Computed values

tetragonal VGaFe2 intermetallic (P4/mmm) by LAK (remark: doubtful: a missing or small moment may come from starting with too little spin, or none) -> electronic density of states near the Fermi level (within about 0.2 eV) 0.094 states/eV per atom
monoclinic LiClF2 (C2/m) by HSE06+BSE -> lowest direct exciton binding energy 2.877 eV
KAlS2 (I-4m2) by MACE-MPA-0 (machine-learned potential) -> formation enthalpy -1.2 eV/atom
monoclinic hafnium titanium molybdenum nitride HfTiMo2N4 (P2/m) by PBEsol -> electronic density of states near the Fermi level (within about 0.2 eV) 0.330 states/eV per atom, Voigt–Reuss–Hill shear modulus 210.7 GPa, Young's modulus (Voigt–Reuss–Hill average) 519.2 GPa, Poisson's ratio (Hill) 0.232, polycrystalline longitudinal sound velocity 7.898 km s⁻¹, S-wave velocity of the polycrystalline material 4.665 km s⁻¹
trigonal SnGeSi (P3m1), under biaxial strain of +1% in the (0001) plane by PBEsol -> volume per atom 26 Å3/atom
hexagonal SrCdSn intermetallic (P63mc) by HSE06 -> calculated band gap E_g 0.0 eV
tetragonal LuAgOSe (P4/nmm) by r2SCAN -> volume per atom 18 Å3/atom
monoclinic LaYSeS (Cm) by HSE12s -> calculated band gap E_g 0.0 eV
In2Ga2BAs5 (I-4m2) by PET-OMAD-S (machine-learned potential) -> Voigt–Reuss–Hill shear modulus 33.79 GPa, Young's modulus (Voigt–Reuss–Hill average) 86.87 GPa, elastic tensor component C11 117.9 GPa, elastic tensor component C12 30.43 GPa, elastic tensor component C13 50.30 GPa, elastic tensor component C33 110.3 GPa
BaSr3Ca2O6 (C2/m) by LDA -> volume per atom 16 Å3/atom
Co2NiCu3Sn6 (R-3), at 4 GPa by r2SCAN (remark: without LO-TO splitting) -> highest Γ-point phonon frequency 266 cm⁻¹
trigonal hafnium niobium aluminum carbide Hf3NbAl2C2 (P3m1) by r²SCAN+SOC -> volume per atom 16 Å3/atom